Computed values

Calculations on Mo(CO)6 adsorbed on α-cristobalite SiO2(101) slab terminated with OCH3 at 4.9 groups/nm² (surface cell area 1.63 nm²) with optB88-vdW//r2SCAN+rVV10 (remark: not checked against measurements; a lower, reacted state exists) yield an energy of molecular adsorption, with negative values meaning bound of -0.65 eV.
Calculations on dicarbonyl(cyclopentadienyl)(ethyl)ruthenium adsorbed on a full inhibitor layer of acetylacetone (enol) (bound by Hacac → C5H7O2* + ½ H2; 3.4 per nm²) on pristine TiN(100) (surface cell area 1.78 nm²) with optB88-vdW//r2SCAN+rVV10 (remark: not checked against measurements; its electronic state is in doubt) yield an energy of molecular adsorption, with negative values meaning bound of -0.66 eV.
With rev-vdW-DF2//r2SCAN+rVV10, we obtain for HfCl4 adsorbed on a full inhibitor layer of butanethiol (bound by BuSH → C4H9S* + ½ H2; 5.6 per nm²) on clean copper (110) surface (surface cell area 1.08 nm²) (remark: not checked against measurements) an energy of molecular adsorption, with negative values meaning bound of -0.29 eV.
With optB88-vdW//r2SCAN+rVV10, we obtain for HfCl4 adsorbed on a full inhibitor layer of (dimethylamino)dimethyl(octyl)silane (bound by SiMe2(nOct)(NMe2) → SiC12H28N* + ½ H2; 1.9 per nm²) on clean ruthenium (0001) surface (surface cell area 1.57 nm²) (remark: not checked against measurements; it binds more strongly between the inhibitors; the inhibitors move aside, over an unknown barrier) an energy of molecular adsorption, with negative values meaning bound of -0.92 eV.
With r2SCAN+rVV10, we obtain for triisobutylaluminium adsorbed on a full inhibitor layer of (dimethylamino)trimethylsilane (bound by SiMe3(NMe2) → SiC5H14N* + ½ H2; 2.0 per nm²) on clean molybdenum (110) surface (surface cell area 1.54 nm²) (remark: not checked against measurements) an energy of molecular adsorption, with negative values meaning bound of -0.90 eV.
With HSE06-D3(BJ)//r2SCAN+rVV10, we obtain for tetrakis(dimethylamido)hafnium adsorbed on a full inhibitor layer of phenol (bound by phenol → C6H5O* + H*; 1.7 per nm²) on amorphous Si3N4 film surface with NH2 and NH site densities of 4.3 and 4.3 nm⁻², respectively (surface cell area 1.16 nm²) (remark: not checked against measurements; one patch of a glass that a learned potential made; the slab has a lower form) an energy of molecular adsorption, with negative values meaning bound of -1.24 eV.
With ωB97M-V//r2SCAN+rVV10, we obtain for MoO2Cl2 adsorbed on a full inhibitor layer of acetic acid (bound by AcOH + OH* → C2H3O2* + H2O; 4.1 per nm²), less one molecule per cell, on amorphous MoO3 with 4.1 OH/nm² (model of the native oxide on Mo) (surface cell area 1.46 nm²) (remark: not checked against measurements; a structure isn't fully relaxed; one patch of a glass that a learned potential made; the reference layer relaxed to a lower form) an energy of molecular adsorption, with negative values meaning bound of -0.65 eV.
With ωB97M-V//r2SCAN+rVV10, we obtain for bis(tert-butylimido)bis(dimethylamido)molybdenum adsorbed on amorphous HfO2 with 6.7×10¹⁴ OH/cm² (surface cell area 2.39 nm²) (remark: not checked against measurements; one patch of a glass that a learned potential made) an energy of molecular adsorption, with negative values meaning bound of -1.87 eV.
Calculations on HfCl4 adsorbed on a full inhibitor layer of acetone (bound by acetone → C3H5O* + ½ H2; 4.7 per nm²), less one molecule per cell, on bare W(110) (1.48 nm² cell) with rev-vdW-DF2//r2SCAN+rVV10 (remark: not checked against measurements) yield an energy of molecular adsorption, with negative values meaning bound of -0.58 eV.
Calculations on tetrakis(dimethylamido)hafnium adsorbed on a full inhibitor layer of (dimethylamino)trimethylsilane (bound by SiMe3(NMe2) + H* → SiC3H9* + C2H7N; 3.4 per nm²), less one molecule per cell, on Si(100)-(2×1), with one OH and one H on each dimer, and every OH on the same side of the row (1.18 nm² cell) with ωB97M-V//r2SCAN+rVV10 (remark: not checked against measurements) yield an energy of molecular adsorption, with negative values meaning bound of -0.94 eV.
With HSE06-D3(BJ)//r2SCAN+rVV10, we obtain for bis(ethylcyclopentadienyl)ruthenium adsorbed on a full inhibitor layer of aniline (bound by aniline → aniline*; 0.9 per nm²) on amorphous Al2O3 with 7.2 F per nm² (1.11 nm² cell) (remark: not checked against measurements; one patch of a glass that a learned potential made; the slab has a lower form) an energy of molecular adsorption, with negative values meaning bound of -1.00 eV.
With r2SCAN+rVV10, we obtain for (tert-butyl)phosphine adsorbed on bare Ge(100), with buckled dimers (p(2×2)) (1.28 nm² cell) an energy of molecular adsorption, with negative values meaning bound of -1.55 eV.